Simulation summary

1. BSG dielectric containing four boron atoms per 15 silicon atoms (represented by Si30B8O72), reaction Si-O + HCl → Si-Cl + H-O of one molecule with one Si-O bond, for one representative 1.62 Å Si–O bond, attacked Si coordinated by 4 O, leaving O by 2 Si, Si–O–Si angle 130°: transition-state theory on r2SCAN+rVV10 (remark: not checked against measurements; the glass is a bond-switching model; may be several orders of magnitude too high; the highest of 2 saddles; rough, as the saddle's unstable mode wasn't resolved; no tunnelling or back reaction) log10(k/s⁻¹) at 25 °C, with the molecule already next to the bond -4.3, log₁₀ k_eff (effective rate per bond in s⁻¹, equilibrium with 1 bar gas, 25 °C) -22.8
2. amorphous In-Ga oxide (In:Ga = 3:1), In atom (bonded to 6 O; 3.91 Å from the defect) at interstitial H (charge -1; as H on metal; nearest metals In at 1.8 Å, In at 2.3 Å, Ga at 2.4 Å, Ga at 2.6 Å and Ga at 2.9 Å): HSE06 on r2SCAN geometries (remark: such values missed their lab check, which had only other elements; a learned potential made the glass; it may ionize in a larger cell; usually not the lowest form at this charge; the sign means little, as η is near 1) C_Q(¹¹⁵In) 180 MHz
3. α-alumina in R-3c, No. 167, Fe interstitial, uncharged, 2 unpaired e⁻: PBEsol nearest-neighbor Fe–O distance (6 O atoms) 2.13 angstrom, k_stretch(Fe–O) for the 6 nearest O atoms 4.8 eV/Å², nearest-neighbor Fe–Al distance (2 Al atoms) 2.13 angstrom, k_stretch(Fe–Al) for the 2 nearest Al atoms 12.0 eV/Å²
4. reaction Sc(Me-amd)Cp2* → ScCp2* + Me-amd* on Al/Sc-terminated Al3Sc(111) precovered with 6.9 CH3 per nm², 2.03 nm² cell, Me-amd: N,N'-dimethylacetamidinate: optB88-vdW//rev-vdW-DF2 (remark: the same calculation in rev-vdW-DF2 missed its lab check on clean surfaces' barriers; the layer rearranges into a higher form than its reference, and a lower one may exist; DFT didn't follow the whole path) reaction barrier measured from the adsorbed reactant 2.80 eV, transition-state energy referenced to the vapor-phase reactant 1.87 eV
5. barium zirconate in Pm-3m, No. 221, (110) facet, cubic perovskite structure, 17.8 Å slab, with a stepped cut in a cell of 5.95 × 8.41 Å: r2SCAN (remark: on a k-mesh that may miss the band edges) calculated slab bandgap with surface states 3.83 eV
6. C in Fd-3m, Be on C's site next to Mg on C's site, charge +1, spin 1/2, about Cs symmetry, nucleus: C with 3 C at 1.48 to 1.52 Å and 1 Mg at 2.02 Å, with the most spin, mean of 2 alike: HSE06 principal ¹³C hyperfine coupling constant of smallest magnitude 31.7 MHz, intermediate-magnitude principal value of the ¹³C hyperfine tensor 32.1 MHz, ¹³C hyperfine tensor eigenvalue with the largest absolute value 178 MHz, core-polarization correction to the ¹³C Fermi-contact hyperfine coupling -56.6 MHz
7. LaF3(0001) surface, ligand transfer F* + SiHCl3 → Cl* + SiHFCl2, which hands Cl to a top La atom (originally bonded to 9 F), surface area of 1.33 nm² per cell: ωB97M-V//r2SCAN+rVV10 (remark: r2SCAN+rVV10 missed its lab check on barriers; a higher saddle may lie on the way; other bonds change too) intrinsic activation energy (relative to the adsorbed reactant) 0.20 eV, transition-state energy relative to the separated reactants -0.61 eV, reverse barrier height referenced to the adsorbed products 0.64 eV
8. pristine AlN(10-10), ordered monolayer of the sulfonic acid C18H38O3S (R-SO3H → RSO3* + H*, R = octadecyl, H* on a surface anion), 2.59 molecules per square nanometre, with 2 in the computational cell: optB88-vdW on rev-vdW-DF2 geometries (remark: this kind of calculation missed its lab check; such changes were mostly too negative) coating-induced vacuum level shift without band bending -0.31 eV
9. bixbyite indium oxide, Al incorporated on the In sublattice complexed with Zn incorporated on the In sublattice, charge 0, spin 1/2, on the In site with 6 O at a mean 2.18 Å and the In site with 6 O at a mean 2.19 Å, about C1 symmetry, nucleus: Al with 6 O at 1.91 to 2.02 Å, part of the defect, 1.99 Å from the atom with the most spin: PBEsol on HSE06 geometries (remark: a lower, rearranged state exists; the isotropic part lacks core polarization) isotropic ²⁷Al HFCC -17.5 MHz, b(²⁷Al) = (A_∥ − A_iso)/2 0.56 MHz
10. otherwise hydrogen-terminated Ge(111) surface, reaction CH3* + H* → CH4(g) (recombinative desorption) at two neighbouring top atoms (Ge-CH3 and Sn-H), A = 1.25 nm² per surface cell: r2SCAN+rVV10 (remark: this method missed its lab check on barriers) activation energy 2.28 eV, E_b,rev referenced to the adsorbed products 1.57 eV
11. reaction Ni(CH2CHCH2)(Cp)* → Ni(CH2CHCH)(Cp)* + H* on Ni/Si-terminated NiSi(111) precovered with 5.2 Cl per nm², in-plane cell area 1.16 nm²: r2SCAN+rVV10//rev-vdW-DF2 (remark: the same calculation in rev-vdW-DF2 missed its lab check on clean surfaces' barriers; the layer rearranges into a higher form than its reference, and a lower one may exist; the search may have missed a lower arrangement of the layer; the barrier may be too low, as DFT didn't follow the whole path; it binds differently on the clean surface) ΔΔE_TS (covered − clean, each vs. gas phase) 0.78 eV
12. ZrB2 in P6/mmm, Sb on Zr's site: PBEsol on r2SCAN geometries (remark: not checked against measurements; may not be converged with the cell's size) dissolution energy of Sb with elemental bulk Sb and Zr as reference states 7.37 eV
13. non-crystalline In–Ga–Zn oxide with [In]:[Ga]:[Zn] = 5:1:6, O atom (bonded to 3 In and 1 Zn; 3.72 Å from the defect) at an O vacancy (charge +2; the missing O was bonded to 1 In, 1 Ga and 2 Zn; nearest metals Zn at 1.9 Å, Zn at 2.2 Å, Ga at 2.4 Å, In at 2.6 Å and Zn at 3.1 Å): r2SCAN (remark: such values missed their lab check; a learned potential made the glass) ¹⁷O quadrupole coupling C_Q (eQV_zz/h) 2.33 MHz, η_Q 0.68
14. niobium diboride in P6/mmm, No. 191, vacancy-mediated Na diffusion, replacing niobium, with a niobium-site vacancy as its partner: RPBE on r2SCAN geometries (remark: not checked against measurements) impurity–vacancy binding energy (positive if attractive) 0.02 eV
15. reaction Ru(C6H6)(chd)* → Ru(cyclo[CH2CHCHCHCHCH])(C6H6)* + H* on Ru(10-15) precovered with 5.9 CO per nm², 1.69 nm² cell, chd: 1,3-cyclohexadiene: harmonic transition-state theory on r2SCAN+rVV10//rev-vdW-DF2 (remark: the same calculation in rev-vdW-DF2 missed its lab check on clean surfaces' barriers; an adsorbate's ring lies on the surface, and has nearly left its metal; may be too fast, as any rise to the separated fragments isn't counted) base-10 logarithm of the forward reaction rate constant in s⁻¹ at 200 °C 7.8, base-10 logarithm of the forward reaction rate constant in s⁻¹ at 300 °C 8.7, base-10 logarithm of the forward reaction rate constant in s⁻¹ at 400 °C 9.3
16. chlorinated m-HfO2(-111) with 9.2 Cl/nm², reaction Hf(tfac)3* + Cl* + Htfac(g) → Hf(tfac)4* + HCl(g) (tfac = trifluoroacetylacetonate) at a top Hf atom (originally bonded to 4 O and 3 Cl), surface area of 1.31 nm² per cell: r2SCAN+rVV10 (remark: not checked against measurements; crowded by its periodic images; includes the strain of a crowded layer; may include a rearrangement of the surface) reaction energy of the ligand's uptake 0.31 eV